Simulation summary

We ran r²SCAN on a defect pair of O-site N and O-site F (N_O–F_O) in alpha-aluminium oxide and found that its (2+/3+) level relative to the valence band maximum is -0.13 eV, its (+/2+) level relative to the valence band maximum is -0.01 eV, its (0/+) level relative to the valence band maximum is 1.65 eV and its (2-/0) level relative to the valence band maximum is 7.18 eV.